Computed values

1. AgPt2Zn2Ga2 [R-3m]: DFT-PBEsol volume 15.6 Å3/atom
2. ordered Ga0.5Al0.5As0.5Sb0.5 [No. 25], (001) plane strained biaxially by -1.5%: DFT-r2SCAN volume 25.5 Å3/atom